DFT results

CsKS2 (space group P63/mmc) | r2SCAN+rVV10 | net magnetization 0.00 μB per atom
Mo2O5Cl2 (space group P-1) | r2SCAN+U+rVV10 | computed electronic band gap 1.89 eV
GaAs (dopant: Ge, doping level: 2×10¹³/cm³, strain: +0.3%) | effective-mass theory with HSE06 parameters and dopant level (remark: the next with an even envelope) | energy splitting to the next level 13.0 meV
α-O2Pt (space group P-3m1) | r2SCAN+rVV10 | net magnetization 0.00 μB per atom
wurtzite-stannite Cu2GeS4Zn | PET-MAD corrected by r2SCAN, by classical dynamics (remark: an upper limit) | base-10 logarithm of the tracer self-diffusion coefficient of copper at 600 K with no defects introduced (value or upper bound) -8.36 log₁₀ of cm²/s | log10 partial ionic conductivity of copper at 600 K with no defects introduced (DFT-corrected force-field MD, value or upper bound) -3.74 S/cm
α-LiFeO2-type InLiO2 | r2SCAN | self-trapped hole (STH) binding energy 0.26 eV | STH level depth 1.36 eV
BiBO3 (space group Cc) | r2SCAN+rVV10 | net magnetization 0.00 μB per atom
Ba3W2O9 (space group P63/mmc) | r2SCAN | enthalpy of formation -2.92 eV/atom
H|Ge4|H at +0.8% strain with 21×10¹² holes per cm² | Quantum ESPRESSO (PBE, charged gate) | Stark shift of the band gap -34 meV | applied gate voltage -1.50 V
Bi5I12Li3 (space group R3) | HSE06 | computed Eg (direct) 2.53 eV
(111)-oriented Br4Cs2Pd surface (space group P4/mmm) | r2SCAN+rVV10 | valence band maximum below the vacuum level 5.87 eV
(12-32)-oriented Ba12Ni7 surface (space group R-3m) | r2SCAN | surface energy per unit area 0.26 J/m2
Al-substituted siliceous LAU with 0 Ge and charge-compensating Zn | r2SCAN-D4 | binding energy of CO 72.6 kJ mol⁻¹ | binding energy of CO2 67.6 kJ mol⁻¹ | calculated density 2.01 g/cm^3 | Df 3.0 Å
tantalum-doped WSe2 with a dopant concentration of 10^20.6 cm⁻³, grown at 950 °C and anion share 0.6 | HSE06 with charged-cell correction | acceptor ionization energy 0.151 eV
Mg3Ti2O5 (space group I4/mmm) | HSE06 | computed electronic band gap 0.00 eV
Mg2NiZn3 (space group R-3m) | r2SCAN | calculated density 5.63 g/cm^3 | energy above the lowest-energy combination of other phases -39 meV atom⁻¹ | cohesive energy per atom 2.33 eV/atom | DOS at EF 0.29 per eV per atom